Computed values

formula, system, functional, remark, result
amorphous gallium zinc oxide with an atomic Ga:Zn ratio of 1:2, "Zn atom (bonded to 4 O at 1.85 to 2.08 Å), no defects, quench #3", r²SCAN with semicore states, "such values missed their lab check; a learned potential made the glass; the sign means little, as η is near 1", C_Q(⁶⁷Zn) 27.5 MHz
bare RuO2(110), "ordered monolayer of the sulfonic acid C6H6O3S (R-SO3H → RSO3* + H*, R = phenyl, H* on a surface anion), 5.1 molecules per nm², 2 per cell", rev-vdW-DF2, "this kind of calculation missed its lab check; r2SCAN+rVV10's magnetism here may be an artefact; such tilts were far too large; not every molecule is bonded to the surface; without spin, though the layer may be magnetic", mean chain tilt from the substrate normal 49.5 °